ScGaN2 (space group R-3m)
functional: PET-OMAD-S (machine-learned potential)
wavenumber of the lowest-lying optical phonon at the Brillouin zone centre (negative if imaginary): 147.0 cm^-1

ordered Si0.5Ge0.5 (space group #156)
functional: GFN1-xTB (tight binding)
wavenumber of the lowest-lying optical phonon at the Brillouin zone centre (negative if imaginary): 56.81 cm^-1